First-principles data

cubic cesium lead fluoride (space group Pm3̄m) (+2% biaxial strain in the (001) plane, other dimensions held) was studied in DFT (PBE) (remark: doubtful; without LO-TO splitting), where its ω_max(Γ) equals 119 cm-1. Sn₂GeSiO₈ (space group Cmmm) was studied in DFT (PBE), where its hole effective mass (harmonic mean over directions) equals 1.442 m_0, its G_H equals 110.1 GPa and its Young's modulus (Voigt–Reuss–Hill average) equals 280.0 GPa. Within PBE+D2, KSr₂AsCl₂ (space group P6̄m2) is found to have an average electron effective mass of 0.27 m_0. Within MACE-MPA-0 (machine-learned potential), TaCrN₂ (space group P3m1) is found to have a cell volume per atom of 11 Å³ per atom.